DFT results

CaTiGeO₅ (No. 15), substitutional Cl impurity at the O site (next to 1 Ge), site fraction 1/20 by HLE16 => total spin moment per cell 1 μB, largest single-site spin moment (m_max) 0.637 μB
HfZrTi₄N₆ (No. 156), neutral Hf-on-Ti antisite (site 1 of 4), pure-element reservoirs, 48-atom supercell by DFT-r2SCAN (remark: doubtful) => energy of formation 0.09 eV
KMnF3, (100) film, about 9 Å thick by HSE12 (remark: not the ground state) => E_vac − E_CBM 1.68 eV
Al4CO4 (Cmc21), Re substituting for Al (site 3 of 3), 1 in 16 by r2SCAN+D3(BJ)-ATM (remark: doubtful: differences from other cells or methods may come from unequal k-meshes, smearings or other settings) => largest single-site spin moment (m_max) 0.819 μB
SnCd₃SSe₃ (No. 42) by DFT-r2SCAN => average DOS within approximately ±0.4 eV of the Fermi level 0.131 states/eV per atom
YHBrI (R3m), sheet, 3 layers by rev-vdW-DF2 (remark: doubtful) => VBM depth below vacuum 6.43 eV
Sr₃Zn₃CdIn₂Ga₆ (No. 5) by PET-MAD-S 1.6 (machine-learned potential) => vt (polycrystal) 2.336 km s⁻¹, Debye temperature from elastic constants 275.2 K
MgRh₄Zn₂Ge (No. 123), substitutional Au impurity at the Zn site (site 2 of 2), site fraction 1/8 by DFT-PBEsol => average DOS within approximately ±0.4 eV of the Fermi level 0.403 states/eV per atom
Ti₇Rh (No. 71) by r2SCAN+D3(BJ)+SOC (remark: doubtful: it includes the strain energy of another functional's geometry) => formation energy from the elements -0.22 eV/atom
LiAlSe₂(010) (No. 33), 8.3 Å thick by optB88-vdW => VBM depth below vacuum 6.23 eV
PtCu4Ga (P-3m1), (10-10) surface, 3.6 Å film by DFT-PBEsol => average DOS within approximately ±0.2 eV of the Fermi level 0.485 states/eV per atom
LiIrF₆ (No. 148), neutral Li-on-Ir antisite, pure-element reservoirs, 32-atom supercell by r2SCAN+rVV10 => energy of formation 5.39 eV
Mg2Cr2O7 (C2/m) by PBEsol+DMFT => highest long-lived on-site d-electron moment in the paramagnetic (PM) phase 0.786 μB, largest instantaneous d-shell magnetic moment 1.817 μB, mass enhancement m*/m 2.142
Fe₂Zr₂CSi₂ (No. 12) by PBEsol+DMFT => highest long-lived on-site d-electron moment in the paramagnetic (PM) phase 0.156 μB, largest instantaneous d-shell magnetic moment 1.672 μB, mass enhancement m*/m 1.188
Ca₃PdNi(010) (No. 11), 6.2 Å thick by DFT-PBEsol => average DOS within approximately ±0.2 eV of the Fermi level 0.442 states/eV per atom
TiCoCu (P4/nmm), Zn substituting for Cu, 1 in 8 by DFT-r2SCAN => average DOS within approximately ±0.4 eV of the Fermi level 0.521 states/eV per atom, spin polarisation in the vicinity of the Fermi level -27.46 %, largest single-site spin moment (m_max) 1.208 μB
YAgCu(110) (No. 107), 12.5 Å thick by DFT-PBEsol => vacuum work function 3.55 eV
In3Al2Sb5 (Imm2) by DFT-HSE06 => calculated direct band gap 1.008 eV
SrRhNiGa2 (I-4m2), (100) surface, 4.1 Å film by DFT-PBEsol => vacuum work function 3.60 eV
TiCu₃AgAl (No. 38) by PET-MAD-S 1.6 (machine-learned potential) => volume 13.7 Å³/atom
Ba₂Pd₆SnP (No. 166), neutral Ba vacancy, 30 atoms/cell by DFT-r2SCAN (remark: doubtful: the average over energy may be far from the value at the Fermi level itself, and can even change the other way) => average DOS within approximately ±0.4 eV of the Fermi level 0.357 states/eV per atom
TiHf₂S₆ (No. 162) by DFT (LDA) (remark: doubtful: it includes the strain energy of another functional's geometry) => formation energy from the elements -1.60 eV/atom
Ti₄Rh₃Co (No. 123) by DFT-r2SCAN (remark: doubtful) => spin polarisation in the vicinity of the Fermi level 6.40 %
In₄AlP₂Sb₃(100) (No. 5), 14.6 Å thick by DFT-HSE06 => VBM depth below vacuum 4.50 eV